Calculated properties

| Formula | Space group | System | Theory | Remark | Result |
|---|---|---|---|---|---|
| Ir5RhAl6 | Cmmm, no. 65 | - | SevenNet-0 (machine-learned potential) | - | bulk modulus 229 GPa |
| α-strontium cyanamide | - | Se at the N position (site 1 of 2), 1 out of 16 | PBEsol | - | net spin magnetisation per cell 1 μ_B; maximum local spin moment 0.121 μ_B |
| Mg4La2PtCu | Amm2 | neutral La vacancy (next to 10 Mg and 3 Pt), 32-atom cell | PBEsol | - | density of electronic states g(E) within roughly 0.4 eV on either side of the Fermi level 0.589 states/eV per atom |
| Zn7S4Te3 | R3m | I substituting for Te (site 1 of 3), 1 in 9 | HSE06 | - | calculated electronic gap between occupied and empty levels 0.000 eV |
| ZrTa3Ir4Si4 | Pm, no. 6 | neutral Ta monovacancy (next to 6 Ir, 5 Si, 2 Ta and 2 Zr), simulation box of 24 atoms | PBEsol | - | density of electronic states g(E) within roughly 0.4 eV on either side of the Fermi level 0.514 states/eV per atom |
| NiAgAl3 | I4mm | Zn substituting for Al (next to 4 Ag and 8 Al), 1 in 15 | r²SCAN | - | density of electronic states g(E) within roughly 0.4 eV on either side of the Fermi level 0.369 states/eV per atom |
| Pt2Al | Pnma, no. 62 | Sn at the Al position, 1 out of 8 | r2SCAN+rVV10 | - | density of electronic states g(E) within roughly 0.4 eV on either side of the Fermi level 0.336 states/eV per atom |
| HfZrNi4Cu6 | Immm, no. 71 | - | MACE-MPA-0 (machine-learned potential) | - | formation energy from the elements -0.18 eV per atom |
| Y6AuSe5 | C2/m, no. 12 | (010) facet, 18.2 Å thick layer | vdW-DF-C09 | - | density of electronic states g(E) within roughly 0.2 eV on either side of the Fermi level 0.393 states/eV per atom |
| BaMgGe | P213, no. 198 | - | HSE06 | - | calculated largest energy gap near the Fermi level 0.823 eV; calculated electronic gap between occupied and empty levels 0.823 eV |
| MgRu6As4 | P-6m2, no. 187 | Au at the Ru position (4-fold site), 1 out of 18 | r²SCAN | - | lattice constant a 7.239 Å; cell length c 3.693 Å; mean dopant–neighbour distance over the 4 closest atoms 2.608 Å; ΔV_atom/V_atom 1.165 % |
| Zr3RhGa5 | P-62m, no. 189 | (10-10) facet, 11.4 Å thick layer | HSE06 | - | calculated VBM–CBM gap 0.00 eV |
| Hf3W2Ti3Si8 | Pm, no. 6 | Ga at the Si position (site 8 of 8), 1 out of 16 | PBEsol | doubtful: the cells may differ in a second way, such as a distortion that only some of them made, so their differences needn't come from the stated change | density of electronic states g(E) within roughly 0.4 eV on either side of the Fermi level 0.467 states/eV per atom |
| RhPt2Cu4Ni | I4/mmm, no. 139 | - | MACE-MPA-0 (machine-learned potential) | - | bulk modulus 168 GPa |
| Pt5Ag6 | Cm, no. 8 | neutral Ag monovacancy (site 6 of 6), 33-atom simulation cell, Ag-rich chemical potentials | HSE06 | doubtful: it includes the strain energy of another functional's geometry | ΔEf 0.83 eV |
| Ba3Mg3Au6ZnCd2 | C2, no. 5 | - | PBEsol | - | formation energy from the elements -0.54 eV per atom |
| La2Pd5Pt7Sb2 | Fmm2, no. 42 | - | r²SCAN | - | density of electronic states g(E) within roughly 0.4 eV on either side of the Fermi level 0.345 states/eV per atom; mixing enthalpy with respect to P4/mmm LaPd6Sb and P4/mmm LaPt6Sb -22.02 meV/atom |
| LaPdGeN | P4/nmm | (100) surface, 7.9 Å film | r²SCAN | - | density of electronic states g(E) within roughly 0.2 eV on either side of the Fermi level 0.473 states/eV per atom |
| Ba2AuSb | - | thin (110)-oriented layer, thickness t ≈ 12 Å (ordered-cell indices), As substitution at the outermost Sb sites | PBEsol | - | average nearest-neighbor distance ⟨dNN⟩ 3.316 Å; vertical height h between the lowest and highest atoms 8.406 Å; substituent–host NN distance in the slab 3.300 Å |
| Ir2Ni3Cu3Al8 | P4mm, no. 99 | neutral Ir monovacancy (8-fold site), 32-atom supercell, referenced to the pure elements | LDA | doubtful: it includes the strain energy of another functional's geometry | ΔEf 2.02 eV |
| hexagonal La2O3 | P-3m1 | (10-11) surface, 8.9 Å film | LDA | doubtful: it includes the strain energy of another functional's geometry | surface energy γ 1.29 J/m^2 |
| Hf4Sb2AsP | P-3m1 | - | PBEsol | - | density of electronic states g(E) within roughly 0.2 eV on either side of the Fermi level 0.208 states/eV per atom; arithmetic mean of the Voigt and Reuss shear moduli 68.92 GPa; modulus of elasticity (Hill average) 175.1 GPa; C11 181.1 GPa; C12 86.80 GPa; C13 103.0 GPa |
| Zr5Cu3 | P4/mmm, no. 123 | neutral Zr monovacancy (site 3 of 3), 32-atom simulation cell, Cu-rich chemical potentials | r²SCAN | - | ΔEf 2.87 eV |
| FePd2Ni6 | C2/m, no. 12 | - | PBEsol | - | polycrystalline P-wave velocity 5.840 km s⁻¹; transverse elastic wave velocity in the polycrystal 3.052 km s⁻¹; ΘD (elastic) 450.2 K |